DFT results

Compound	Space group	Case	Method	Remark	Result
SnAg3	Pm-3m	-	DFT (PBE)	-	density of states within about 0.2 eV of the Fermi level 0.312 states/eV per atom; mean Fermi velocity 11.37 10⁵ m/s
TiHfSiGe	Pm	-3% (001) biaxial strain	r2SCAN meta-GGA	-	density of states within about 0.2 eV of the Fermi level 0.345 states/eV per atom; energy relative to the unstrained cell 24.96 meV/atom; mean in-plane stress, positive in tension -8.261 GPa
SnSrS3	Amm2	at 3 GPa	DFT (PBE)	-	density of states within about 0.2 eV of the Fermi level 0.220 states/eV per atom
aluminum	I-43d	-	optB88-vdW	doubtful	density of states within about 0.2 eV of the Fermi level 0.413 states/eV per atom
cubic scandium nitride	-	+2.4% strain along the [110] axis, no transverse cell relaxation	DFT (PBE)	-	density of states within about 0.2 eV of the Fermi level 0.019 states/eV per atom; energy relative to the unstrained cell 8.199 meV/atom; uniaxial stress, positive in tension 9.283 GPa
GeSSe	-	freestanding sheet	vdW-DF2	-	density of states within about 0.2 eV of the Fermi level 0.255 states/eV per atom
Co3FeY2B4	C222	+3.6% strain along the [001] axis, no transverse cell relaxation	revPBE	-	density of states within about 0.2 eV of the Fermi level 0.393 states/eV per atom
W3GeSi5	Fmm2	at 16 GPa	DFT-LDA	-	density of states within about 0.2 eV of the Fermi level 0.082 states/eV per atom
CoTi	Pm-3m	-3% (001) biaxial strain	DFT (PBEsol)	not the ground state	density of states within about 0.2 eV of the Fermi level 1.155 states/eV per atom; mean Fermi velocity 3.271 10⁵ m/s; spin polarisation near the Fermi level 14.61 %; largest spin moment on one atom 0.436 μB; mean in-plane stress, positive in tension -4.287 GPa
Ga2NP	P-3m1	-	LDA (VWN)	-	density of states within about 0.2 eV of the Fermi level 0.336 states/eV per atom; mean Fermi velocity 8.865 10⁵ m/s
CuO	P42/mmc	+1.5% biaxial strain in the (001) plane, other dimensions held	DFT (PBE)	-	density of states within about 0.2 eV of the Fermi level 0.562 states/eV per atom; mean Fermi velocity 2.942 10⁵ m/s; energy relative to the unstrained cell 3.977 meV/atom; mean in-plane stress, positive in tension 3.875 GPa
hexagonal close-packed molybdenum	-	at 6 GPa	r2SCAN meta-GGA	-	density of states within about 0.2 eV of the Fermi level 1.152 states/eV per atom; mean Fermi velocity 5.510 10⁵ m/s
Ti2S3Se	P3m1	-	LAK	doubtful	density of states within about 0.2 eV of the Fermi level 0.141 states/eV per atom
Pb3Ge2Si	P3m1	at 1.5 GPa	WC	-	density of states within about 0.2 eV of the Fermi level 0.148 states/eV per atom
GaAl2	I4/mmm	-	PBE+D3	-	density of states within about 0.2 eV of the Fermi level 0.397 states/eV per atom
NiPdPtFe	Pmmm	-	DFT (PBEsol)	-	density of states within about 0.2 eV of the Fermi level 0.855 states/eV per atom; mean Fermi velocity 3.182 10⁵ m/s; spin polarisation near the Fermi level -53.73 %; largest spin moment on one atom 3.092 μB
Al5CuMoW	P4/mmm	[110]–[001] shear strain: +0.75%	DFT-LDA	-	density of states within about 0.2 eV of the Fermi level 0.119 states/eV per atom
CuInH2O2	P-4m2	at 8 GPa	BLYP	-	density of states within about 0.2 eV of the Fermi level 0.104 states/eV per atom
Ta2LaNaO6	P4/mmm	+1% (110) biaxial strain	DFT (PBEsol)	-	density of states within about 0.2 eV of the Fermi level 0.279 states/eV per atom; energy relative to the unstrained cell 2.337 meV/atom; mean in-plane stress, positive in tension 3.043 GPa
RuZrSi	P-62m	at 3 GPa	DFT-LDA	-	density of states within about 0.2 eV of the Fermi level 0.439 states/eV per atom
W3Ta2N5	P-6m2	-	DFT-LDA	-	density of states within about 0.2 eV of the Fermi level 0.353 states/eV per atom
hexagonal perovskite barium vanadium sulfide	-	-	r²SCAN+rVV10	-	density of states within about 0.2 eV of the Fermi level 0.469 states/eV per atom; spin polarisation near the Fermi level 91.02 %; largest spin moment on one atom 1.123 μB
GeSi3C3Sn	P3m1	+1% uniaxial strain along [1-100]	GFN1-xTB (tight binding)	-	density of states within about 0.2 eV of the Fermi level 0.081 states/eV per atom; energy relative to the unstrained cell 0.646 meV/atom; uniaxial stress, positive in tension 1.942 GPa
ZrAlCN	P4/mmm	biaxially strained by +1.5% in the (001) plane, cell otherwise fixed	DFT (PBE)	-	density of states within about 0.2 eV of the Fermi level 0.251 states/eV per atom; energy relative to the unstrained cell 8.605 meV/atom; mean in-plane stress, positive in tension 7.835 GPa